Computed values

Within DFT (r2SCAN), the In_Ga defect in β-Ga2O3 (defect charge 0, Ga site with CN = 6, host d(Ga–O) = 1.94–2.07 Å) (remark: such values missed their lab check, which had only other elements) is found to have a Ga 2p core-electron binding energy shift ΔCEBE referenced to defect-free bulk (initial-state model, mean of 2 atoms at a distance of 3.1 Å from the defect centre) of -0.04 eV, a Ga 2p core-electron binding energy shift ΔCEBE referenced to defect-free bulk (initial-state model, mean of 2 atoms at a distance of 3.2 Å from the defect centre) of 0.01 eV, a Ga 2p core-electron binding energy shift ΔCEBE referenced to defect-free bulk (initial-state model, mean of 3 atoms at a distance of 3.3 Å from the defect centre) of 0.00 eV, an initial-state Ga 2p core-level binding energy shift relative to the pristine crystal for an atom 3.4 Å from the defect center of -0.04 eV and an initial-state Ga 2p core-level binding energy shift relative to the pristine crystal for an atom 4.6 Å from the defect center of 0.06 eV.

Mg on Zn's site next to a vacancy of Zn in InGaZnO4 (P2/m) (Ga and Zn ordered in rows, charge -2) was studied in DFT (r2SCAN) (remark: such values missed their lab check, which had only other elements), where its average initial-state Ga 2p core-level shift (CLS, binding-energy scale) from pristine bulk for 2 atoms in the shell 2.8 Å from the defect center, lower in value of the shell's 2 environments equals -0.97 eV, its average initial-state Ga 2p core-level shift (CLS, binding-energy scale) from pristine bulk for 2 atoms in the shell 2.8 Å from the defect center, higher in value of the shell's 2 environments equals -0.77 eV, its Zn 2p core-electron binding energy shift ΔCEBE referenced to defect-free bulk (initial-state model, mean of 2 atoms at a distance of 3.6 Å from the defect centre) equals -0.71 eV and its initial-state Ga 2p core-level binding energy shift relative to the pristine crystal for an atom 4.3 Å from the defect center equals -0.76 eV.